Calculated properties

GaInTeS in R3m, #160, Cm ordered phase, 100% dissimilar pairs / PET-OMat-S (machine-learned potential) (remark: doubtful: it includes the strain energy of another functional's geometry) / energy per atom referenced to the Pm-ordered phase with 100% unlike pairs -17.88 meV/atom